{"compound": "Am2LiO3", "space_group": "Immm", "method": "r2SCAN", "average Bader volume of Li [Å^3]": 3.1, "average Bader volume of Am [Å^3]": 18.8, "average Bader volume of O [Å^3]": 13.2}
{"compound": "Nb3CaO8", "space_group": "Cm", "method": "r2SCAN", "average Bader volume of Ca [Å^3]": 11.9, "average Bader volume of Nb [Å^3]": 10.1, "average Bader volume of O [Å^3]": 15.8}
{"compound": "PuBiBaO6", "space_group": "P-31c", "method": "r²SCAN+U", "average Bader volume of Ba [Å^3]": 26.6, "average Bader volume of Bi [Å^3]": 19.2, "average Bader volume of Pu [Å^3]": 13.3, "average Bader volume of O [Å^3]": 17.4}
{"compound": "Ga3AgY2", "space_group": "P3m1", "method": "r2SCAN", "average Bader volume of Y [Å^3]": 16.3, "average Bader volume of Ag [Å^3]": 23.9, "average Bader volume of Ga [Å^3]": 22.9}
{"compound": "C17H19ClN2S", "space_group": "Pc", "method": "r²SCAN+rVV10", "average Bader volume of C [Å^3]": 10.2, "average Bader volume of H [Å^3]": 6.0, "average Bader volume of N [Å^3]": 15.2, "average Bader volume of S [Å^3]": 26.7, "average Bader volume of Cl [Å^3]": 33.8}
{"compound": "Cu2LuLiF8", "space_group": "I422", "method": "r²SCAN+U", "average Bader volume of Li [Å^3]": 3.6, "average Bader volume of Lu [Å^3]": 11.1, "average Bader volume of Cu [Å^3]": 9.6, "average Bader volume of F [Å^3]": 12.8}
{"compound": "Hf5CoZn4", "space_group": "P4/mmm", "method": "r2SCAN", "average Bader volume of Hf [Å^3]": 16.1, "average Bader volume of Co [Å^3]": 18.2, "average Bader volume of Zn [Å^3]": 18.6}
{"compound": "Al3Cu2PdSc3", "space_group": "P-62m", "method": "r2SCAN", "average Bader volume of Sc [Å^3]": 11.5, "average Bader volume of Pd [Å^3]": 29.8, "average Bader volume of Cu [Å^3]": 23.9, "average Bader volume of Al [Å^3]": 13.5}
{"compound": "Cr3RhP4", "space_group": "Pm", "method": "r2SCAN", "average Bader volume of Cr [Å^3]": 9.7, "average Bader volume of Rh [Å^3]": 14.7, "average Bader volume of P [Å^3]": 16.5}
{"compound": "BaMg10Zn2", "space_group": "Fmmm", "method": "r2SCAN", "average Bader volume of Ba [Å^3]": 30.2, "average Bader volume of Mg [Å^3]": 16.5, "average Bader volume of Zn [Å^3]": 40.6}
{"compound": "Ga3Zn3Nb", "space_group": "R-3m", "method": "r2SCAN", "average Bader volume of Nb [Å^3]": 15.4, "average Bader volume of Zn [Å^3]": 16.3, "average Bader volume of Ga [Å^3]": 17.6}
{"compound": "Zn3Ga2Al2", "space_group": "P-1", "method": "r2SCAN", "average Bader volume of Zn [Å^3]": 17.4, "average Bader volume of Ga [Å^3]": 19.7, "average Bader volume of Al [Å^3]": 13.4}
{"compound": "Zn5Au2La", "space_group": "Immm", "method": "r2SCAN", "average Bader volume of La [Å^3]": 22.7, "average Bader volume of Au [Å^3]": 24.7, "average Bader volume of Zn [Å^3]": 15.5}
{"compound": "ZrMnBa2S5", "space_group": "Cmc21", "method": "r²SCAN+rVV10", "average Bader volume of Ba [Å^3]": 25.6, "average Bader volume of Mn [Å^3]": 13.5, "average Bader volume of Zr [Å^3]": 12.9, "average Bader volume of S [Å^3]": 29.5}
{"compound": "Sr2CN2I2", "space_group": "C2/m", "method": "r²SCAN+rVV10", "average Bader volume of Sr [Å^3]": 19.6, "average Bader volume of C [Å^3]": 7.0, "average Bader volume of N [Å^3]": 19.3, "average Bader volume of I [Å^3]": 52.7}
{"compound": "RuAlBa2O6", "space_group": "R-3m", "method": "r2SCAN", "average Bader volume of Ba [Å^3]": 21.3, "average Bader volume of Al [Å^3]": 3.2, "average Bader volume of Ru [Å^3]": 9.7, "average Bader volume of O [Å^3]": 12.5}
{"compound": "Bi2AuK4Cs", "space_group": "P63/mmc", "method": "r²SCAN+rVV10", "average Bader volume of Cs [Å^3]": 41.8, "average Bader volume of K [Å^3]": 27.3, "average Bader volume of Au [Å^3]": 40.2, "average Bader volume of Bi [Å^3]": 69.6}
{"compound": "WZr3N6", "space_group": "Cmc21", "method": "r2SCAN", "average Bader volume of Zr [Å^3]": 10.9, "average Bader volume of W [Å^3]": 11.8, "average Bader volume of N [Å^3]": 13.4}
{"compound": "InTe", "space_group": "C2/m", "method": "r²SCAN+rVV10", "average Bader volume of In [Å^3]": 25.7, "average Bader volume of Te [Å^3]": 38.8}
{"compound": "BaSr2PbCl8", "space_group": "Pmmm", "method": "r²SCAN+rVV10", "average Bader volume of Ba [Å^3]": 25.7, "average Bader volume of Sr [Å^3]": 18.8, "average Bader volume of Pb [Å^3]": 23.6, "average Bader volume of Cl [Å^3]": 31.4}
{"compound": "NbRaRbS4", "space_group": "P21/m", "method": "r²SCAN+rVV10", "average Bader volume of Rb [Å^3]": 29.0, "average Bader volume of Ra [Å^3]": 31.0, "average Bader volume of Nb [Å^3]": 14.2, "average Bader volume of S [Å^3]": 36.3}
{"compound": "MnSbO4", "space_group": "I41md", "method": "r²SCAN+U", "average Bader volume of Mn [Å^3]": 8.0, "average Bader volume of Sb [Å^3]": 8.9, "average Bader volume of O [Å^3]": 12.2}
{"compound": "Ag5Zn2Al5", "space_group": "C2/m", "method": "r2SCAN", "average Bader volume of Ag [Å^3]": 19.1, "average Bader volume of Zn [Å^3]": 15.1, "average Bader volume of Al [Å^3]": 13.4}
{"compound": "CrMgSi2O6", "space_group": "P21/c", "method": "r²SCAN+U", "average Bader volume of Mg [Å^3]": 5.0, "average Bader volume of Cr [Å^3]": 10.1, "average Bader volume of Si [Å^3]": 2.8, "average Bader volume of O [Å^3]": 14.9}